Simulation summary

a free-standing (-111) slab of monoclinic (P21/c) HfO2 with 2 cation layers (equilibrium in-plane lattice, per-area values based on the as-cut area, adsorbate-free) was studied in LDA on r2SCAN+rVV10 geometries (remark: not checked against measurements), where its surface energy (mean of both faces) equals 1.3 J/m², its energy relative to the bulk monoclinic (P21/c) phase equals 850.5 meV per cation and its magnitude of the difference between its faces' vacuum levels equals 0.00 eV.